Simulation summary

r2SCAN+rVV10 predicts that the (010) surface plane of AcSCl (space group Pbca, #61) has a surface energy per unit area of 0.43 J/m2.